DFT results

Q: What does DFT (PBEsol) give for ZrSiC2 (R3m)?
A: The lowest ω_opt(Γ) (< 0 if imaginary) is 128.4 cm-1.